Calculated properties

PBEsol ΔSCF on r²SCAN+rVV10 geometries run on hydrogen-passivated Si(100)-2×1 surface with a single H on every dimer atom, C atom (in C4H10AlO; bonded to 3 H and Al) of the adsorbed product of the step Si-H* + AlMe2(OiPr) → Si-AlMe(OiPr)* + CH4, 0.85 nm⁻² coverage (remark: not checked against measurements; the product may have lower forms) finished: C 1s binding energy shift relative to C bonded to 3 H and Al in gas-phase AlMe2(OiPr) = -1.20 eV
ωB97M-V//ωB97X-D3(BJ) run on gas-phase ion-pair formation e⁻ + GaMeCl2 → GaCl2⁻ + CH3⁺ + e⁻ (remark: not checked against measurements) finished: 0 K thermochemical limit for the reaction = 9.84 eV
detailed balance with unit sticking on optB88-vdW//rev-vdW-DF2 run on Al(dmap)(CH3)2 adsorbed on Al-terminated θ-CuAl2(001), dmap: 1-dimethylamino-2-propoxide (remark: the same calculation in rev-vdW-DF2 missed its lab check on binding energies) finished: log10 k_des(200 °C) in s⁻¹ = 0.6, log10 k_des(300 °C) in s⁻¹ = 3.7, log10 k_des(400 °C) in s⁻¹ = 5.8
GGA-PBEsol run on S substituted for Mo at the (211) twin boundary of C11b-type MoSi2, 1 solute atom per 0.85 nm² (remark: not checked against measurements; the solute relaxes over 1 Å off that site) finished: E_seg,min (from a substitutional site in bulk MoSi2, negative if bound) = -2.17 eV
r²SCAN+rVV10 run on HF adsorbed on OH-terminated 4H-SiC(0001), with one OH on each top Si atom, associative (non-dissociative) adsorption at 1.02 nm⁻² (remark: an idealized termination) finished: shortest H···O hydrogen-bond distance (adsorbate F-H donor) = 1.49 Å, largest change in F-H bond length on adsorption = 0.051 Å
r²SCAN ΔSCF on r²SCAN+rVV10 geometries run on a-Si3N4 with 4.3 NH2/nm² and 4.3 NH/nm², N atom (bonded to H and 2 C, and to Si of the surface; donating an H bond to N) of intact adsorbed HNMe2, 0.86 nm⁻² coverage (remark: not checked against measurements; one small patch, and a learned potential made the glass; the surface is metastable, as it has a lower form) finished: core-level N 1s binding-energy shift (relative to N bonded to H and 2 C in gaseous HNMe2) = -0.78 eV, initial-state part of the N 1s shift (relative to N bonded to H and 2 C in gaseous HNMe2) = 1.07 eV, final-state (screening) part of the N 1s shift (relative to N bonded to H and 2 C in gaseous HNMe2) = -1.85 eV
ωB97M-V//ωB97X-D3(BJ) run on gaseous V(NEtMe)2, name: bis(ethylmethylamido)vanadium finished: GS spin multiplicity = 4
optB88-vdW//r²SCAN+rVV10 run on W(110) (clean surface), tetrakis(dimethylamido)molybdenum adsorbed on a full inhibitor layer of acetic acid (bound by AcOH → C2H3O2* + ½ H2; 7.4 per nm²), less one molecule per cell,, slab cell with a surface area of 1.48 nm² (remark: not checked against measurements) finished: E_ads of the molecule (negative = bound) = -0.60 eV
r²SCAN run on InGaZnO4 quenched into the amorphous state at 3 K ps⁻¹, O atom (neighbours Ga at 1.88 Å (which has 4 O), In at 2.13 Å (6 O), In at 2.15 Å (5 O); 2.44 Å from the defect) at an O vacancy holding one H (charge +1; as H on metal; the missing O was bonded to 3 In and 1 Zn; nearest metals In at 2.1 Å, In at 2.1 Å, In at 2.5 Å, Zn at 2.7 Å and Ga at 3.1 Å) (remark: such values missed their lab check; a learned potential made the glass) finished: ¹⁷O quadrupolar coupling constant C_Q = 5.31 MHz, EFG tensor asymmetry = 0.60
RPBE//rev-vdW-DF2 run on the reaction CoH(PF3)4(g) + AlH3(N(CH3)3)(g) → CoAl(s) + N(CH3)3(g) + 4 PF3(g) + 2 H2(g) (remark: this method missed its lab check, putting depositions too far uphill) finished: reaction energy without zero-point or thermal corrections = 0.11 eV, Gibbs free energy change at 200 °C for gaseous reactants and products each at 1 bar = -3.66 eV, Gibbs free energy change at 300 °C for gaseous reactants and products each at 1 bar = -4.37 eV, Gibbs free energy change at 400 °C for gaseous reactants and products each at 1 bar = -5.08 eV
r²SCAN run on amorphous multicomponent oxide with In, Ga and Zn cations in a mole ratio of 5:1:3, O atom (bonded to 1 Ga and 2 Zn; 3.23 Å from the defect) at an O vacancy (charge +2; the missing O was bonded to 2 In and 2 Zn; nearest metals Zn at 2.3 Å, In at 2.6 Å, Zn at 2.8 Å, In at 2.8 Å and Ga at 3.1 Å) (remark: such values missed their lab check; a learned potential made the glass; includes a lasting rearrangement of the glass) finished: ¹⁷O quadrupolar coupling constant C_Q = 4.63 MHz, EFG tensor asymmetry = 0.69
rev-vdW-DF2 run on CHC* + O* -> C2* + OH* on Ir (111) (remark: this method missed its lab check) finished: activation energy relative to the separately adsorbed reactants = 1.63 eV